DFT results

the reaction CH3OH* + O* → CH3O* + OH* on the Ru(10-11) surface was studied in RPBE//rev-vdW-DF2 (remark: not checked against measurements), where its reaction energy E_rxn, non-interacting separate adsorbates equals -0.09 eV.
The reaction O-[C4H12NSi]* + RuCp2 → O-Ru(C5H5)* + [C4H12NSi]C5H5 (RuCp2 = bis(cyclopentadienyl)ruthenium) at a full inhibitor layer of bis(dimethylamino)dimethylsilane (bound by SiMe2(NMe2)2 + H* → SiC4H12N* + C2H7N; 2.1 per nm²), less one molecule per cell, on amorphous SiO2 with 4.1×10¹⁴ OH/cm² (supercell area of 1.45 nm²) was studied in HSE06-D3(BJ)//r²SCAN+rVV10 (remark: not checked against measurements; one patch of a glass that a learned potential made; the reference layer relaxed to a lower form; the slab has a lower form), where its reaction energy to the adsorbed products, relative to the separated reactants equals 2.61 eV and its reaction energy including product desorption, relative to the separated reactants equals 3.70 eV.
the reaction CH2OH* → HCHO* + H* on Si/Ti-terminated C54-TiSi2(131) (axes a < b < c) was studied in r²SCAN+rVV10//rev-vdW-DF2 (remark: not checked against measurements), where its reaction energy E_rxn, non-interacting separate adsorbates equals -0.58 eV.
the reaction Mo(N(CH3)2)* + O* → Mo(CH3NCH2)* + OH* on Mo(110) was studied in rev-vdW-DF2 (remark: this method puts whole depositions too far uphill), where its reaction energy E_rxn, non-interacting separate adsorbates equals 0.35 eV.
the cyclo[CH(SiH)CHCHCHCH](a) → Cp(a) + SiH(a) step on a CoSi2(111) slab with Si termination was studied in optB88-vdW//rev-vdW-DF2 (remark: not checked against measurements), where its reaction energy E_rxn, non-interacting separate adsorbates equals 0.22 eV.
the elementary step CH2C* + * → CH2* + C* on Rh(111) was studied in RPBE//rev-vdW-DF2 (remark: not checked against measurements), where its reaction energy E_rxn, non-interacting separate adsorbates equals 0.62 eV.
the loss of one O atom from adsorbed CH3C(CH)NC(CH3)(O)NC(CH2)CH2 to the Cu(111) surface, leaving CH3C(CH)NC(CH3)NC(CH2)CH2* and O* was studied in RPBE//rev-vdW-DF2 (remark: not checked against measurements), where its reaction energy E_rxn, non-interacting separate adsorbates equals -0.93 eV.
Within rev-vdW-DF2, scission of Pt(CH2CHCH2)* into Pt(CH2CHCH)* and H* on the (011) face of PtSi terminated by Si (axes b < a < c) (remark: this method puts whole depositions too far uphill) is found to have a reaction energy E_rxn, non-interacting separate adsorbates of -0.09 eV.
Within r²SCAN+rVV10//rev-vdW-DF2, the reaction Ni(iPr-amd)* + H* → Ni* + HiPr-amd* on Ni-terminated δ-Ni2Si(100) (axes b < a < c) (HiPr-amd: N,N'-diisopropylacetamidine, iPr-amd: N,N'-diisopropylacetamidinate) (remark: this method puts whole depositions too far uphill) is found to have a reaction energy E_rxn, non-interacting separate adsorbates of 0.17 eV.
Within r²SCAN+rVV10, the reaction PH2* → PH* + H* (decomposition of an adsorbed fragment; the group's H moves to a surface Si atom that is two bonds from its site, and its P atom bonds to a surface Si atom that is two bonds from its site) at the two atoms of one dimer (Si-PH2 and Ge-H) on otherwise unpassivated Si(001)-(2×1) (surface supercell of 2.36 nm²) (remark: not checked against measurements; a bare dimer is flat rather than buckled in some state) is found to have a reaction energy ΔE of -0.43 eV and an E_rxn to the product, at the best site located of -0.63 eV.
the reaction SiHN(C(CH3)(NCH(CH3)2))(CH(CH3)2)* → iPr-amd* + SiH* on Ni/Si-terminated NiSi(111) (iPr-amd: N,N'-diisopropylacetamidinate) was studied in RPBE//rev-vdW-DF2 (remark: not checked against measurements; the surface itself rearranges), where its reaction energy E_rxn, non-interacting separate adsorbates equals -0.53 eV.
SiH3F(ads) → SiH2F(ads) + H(ads) on tetragonal MoSi2(110) (Mo/Si termination) was studied in RPBE//rev-vdW-DF2 (remark: not checked against measurements), where its reaction energy E_rxn, non-interacting separate adsorbates equals -0.04 eV.
The reaction Sn-O + HF → Sn-F + H-O of one molecule with one Sn-O bond in amorphous SnO2 (at one 2.05 Å bond picked as typical, with the attacked Sn bonded to 6 O, and the leaving O to 3 Sn at angles of 102° and 130° to the bond) was studied in r²SCAN+rVV10 (remark: this method missed its lab check on reaction energies; a learned potential made the glass; other bonds change too; the search is unsure in glasses with a metal; the molecule falls apart with no barrier; the attacked bond doesn't fully break), where its overall reaction energy from the free gas molecule and guest-free glass to the product (negative if downhill) equals 0.28 eV.
Within RPBE//r²SCAN+rVV10, the reaction SiH2(g) → SiH2* (addition to dangling bonds; the Si atom bridges the two sites) at two neighbouring atoms of a step's edge (bare Si and bare Si) on 4H-polytype SiC, (000-1) surface with bilayer steps, remaining dangling bonds terminated by H (surface supercell of 2.62 nm²) (remark: not checked against measurements; a structure isn't fully relaxed; its electronic state is in doubt) is found to have an energy of reaction, from isolated reactants to product of -3.64 eV.
The reaction [C2H3O2]* + Hf(NMe2)4 → NMe2* + [C2H3O2]Hf(NMe2)3 (Hf(NMe2)4 = tetrakis(dimethylamido)hafnium) at a full inhibitor layer of acetic acid (bound by AcOH + NH2* → C2H3O2* + NH3; 4.3 per nm²), less one molecule per cell, on a-Si3N4 with 4.3 NH2/nm² and 4.3 NH/nm² (supercell area of 1.16 nm²) was studied in HSE06-D3(BJ)//r²SCAN+rVV10 (remark: not checked against measurements; its edge-sharing tetrahedra may be unusually reactive; one patch of a glass that a learned potential made; the slab has a lower form), where its reaction energy to the adsorbed products, relative to the separated reactants equals -1.75 eV.
AlH(CH3)2F* → AlH(CH3)2* + F* on the Al-terminated Al3Ti(110) surface was studied in rev-vdW-DF2 (remark: this method puts whole depositions too far uphill), where its reaction energy E_rxn, non-interacting separate adsorbates equals 0.33 eV.
the reaction PH* → H* + P* on Mo/N-terminated β-Mo2N(001) was studied in RPBE//rev-vdW-DF2 (remark: not checked against measurements; the program warned about an electronic state), where its reaction energy E_rxn, non-interacting separate adsorbates equals -0.46 eV.
the splitting of surface-bound SiCl3OC(CH3)(CHC(CH3)(O)) into surface-bound acac and SiCl3 fragments on the RhSi(011) slab terminated by silicon (structure type MnP, cell edges b < a < c) (acac: acetylacetonate) was studied in optB88-vdW//rev-vdW-DF2 (remark: not checked against measurements; a lower, chelated state may have been missed), where its reaction energy E_rxn, non-interacting separate adsorbates equals -0.16 eV.
the reaction of adsorbed TaBr5 with adsorbed H to form adsorbed TaBr4 and adsorbed HBr on the Al-terminated (110) facet of Al3Ta was studied in rev-vdW-DF2 (remark: this method puts whole depositions too far uphill), where its reaction energy E_rxn, non-interacting separate adsorbates equals 0.16 eV.
splitting of CH2OH* into CH2* and OH* on Al-terminated γ-TiAl(110) was studied in RPBE//rev-vdW-DF2 (remark: not checked against measurements), where its reaction energy E_rxn, non-interacting separate adsorbates equals -1.51 eV.
Within RPBE//rev-vdW-DF2, the reaction Ti(HN(CH3)2)(N(CH3)2)(NH2)* → Ti(N(CH3)2)(NH2)* + HN(CH3)2* on N/Ti-terminated TiN(100) (remark: this method puts whole depositions too far uphill) is found to have a reaction energy E_rxn, non-interacting separate adsorbates of 0.06 eV.
Within rev-vdW-DF2, the elementary step CH3C(CH)O* + * → CH3CO* + CH* on Ir(111) (remark: not checked against measurements) is found to have a reaction energy E_rxn, non-interacting separate adsorbates of -0.50 eV.
The reaction OH* + Si(nBu)(OH)3 → C4H11O3Si* + H2O (Si(nBu)(OH)3 = butyltrihydroxysilane) on amorphous HfO2 with 6.7×10¹⁴ OH/cm² (supercell area of 1.19 nm²) was studied in r²SCAN+rVV10 (remark: not checked against measurements; one patch of a glass that a learned potential made), where its reaction energy to the adsorbed products, relative to the separated reactants equals -2.07 eV, its reaction energy including product desorption, relative to the separated reactants equals -1.00 eV and its gaseous product desorption energy equals 1.08 eV.
the loss of one H atom from adsorbed CH2CH to the Pt(111) surface, leaving CH2C* and H* was studied in r²SCAN+rVV10//rev-vdW-DF2 (remark: not checked against measurements), where its reaction energy E_rxn, non-interacting separate adsorbates equals -0.42 eV.